First-principles data

Formula & Case & Functional & Remark & Result \\
\hline
AlSb (F-43m) with O replacing 1.56% of the Sb atoms (2.7×10²⁰ cm⁻³) & periodic charge-neutral dopants, lattice of the undoped crystal from vdW-corrected r2SCAN (rVV10), site point group 3m, no spin-orbit coupling & LAK on r2SCAN geometries & not checked against measurements & net magnetic moment per dopant 1 μ_B; spin magnetic moment at the O site 0.04 μ_B; magnetic moment on the ligands of O 0.17 μ_B \\
InAlP2 in the P-4m2 structure with 6.25% substitution of Al by Ge (6.8×10²⁰ cm⁻³) & non-SOC calculation, ordered alloy host at its undoped r2SCAN lattice constants, periodic neutral impurity array & r2SCAN meta-GGA & not checked against measurements & net magnetic moment per dopant 0.95 μ_B; spin magnetic moment at the Ge site 0.16 μ_B; magnetic moment on the ligands of Ge 0.29 μ_B \\